Simulation summary

Compound  Space group  System  Functional  Result
LuCuO3  Pbcm  -  r2SCAN+U  computed Eg^dir 1.28 eV; computed band gap with SOC 0.94 eV
SrCuAl3  I4mm  spin-orbit: if heavy  r²SCAN  ρ(300 K) for 8 nm × 8 nm wire (r2SCAN, SOC-corrected where applicable) 25.0 μΩ cm
Sc3NbBe4Si4  P-3m1  -  r²SCAN  formation enthalpy -0.6 eV atom⁻¹
Li2MgTiO4  Pc  -  r²SCAN  maximum thickness-mode coupling k_t² for longitudinal bulk acoustic waves 24.0 %; maximum longitudinal piezoelectric coefficient d33 32.8 pC/N; highest longitudinal piezoelectric stress constant 1.34 C m⁻²; maximum effective transverse piezoelectric coefficient e31,f 1.38 C m⁻²; maximum piezoelectric voltage constant g33 272.0 mV m/N; maximum energy harvesting figure of merit e31,f²/ε 21.3 GPa
MgTiTeO6  P42nm  -  r2SCAN+U, Reuss's bound at 300 K  bulk modulus at 300 K (Reuss average, r2SCAN+U) 175.3 GPa
ZnGeN2  Pmc21  temperature: 300, grain: 20  r²SCAN  lattice thermal conductivity κL in the c direction at 300 K from the phonon BTE with the r2SCAN functional 73.02 W/mK
Ca3Ta4N8  R-3m  -  r²SCAN  shear modulus G 140 GPa; Young's modulus 337 GPa
Cd2GeTe4  I-4  temperature: 300, mass of: Cd, mass: 200.6  Boltzmann equation in r2SCAN+rVV10, with Cd's mass set to 200.6  average lattice thermal conductivity at 300 K (BTE, r2SCAN) with the atomic mass of one element changed 2.16 W/mK; phonon thermal conductivity κph in the highest-κ direction at 300 K, from the Boltzmann equation with r2SCAN and a modified mass for one element 2.53 W/mK; lattice thermal conductivity along the least conductive direction at 300 K (BTE, r2SCAN, one element's atomic mass modified) 1.41 W/mK; ratio of maximum to minimum directional lattice thermal conductivity at 300 K from the Boltzmann transport equation with r2SCAN and an altered atomic mass for one element 1.79; isotopically pure average lattice thermal conductivity at 300 K (r2SCAN, BTE, one element's mass changed) 2.20 W/mK; average phonon linewidth-to-frequency ratio at 300 K from the r2SCAN Boltzmann transport equation with the mass of one element modified 1.27 %